DFT results

compound	symmetry	case	functional	calculated electronic band gap [eV]	lab value
tetragonal Tl₆SeI₄	No. 128	based on the r²SCAN-rVV10 crystal structure	G₀W₀@r2SCAN	2.5	band gap = 1.86 eV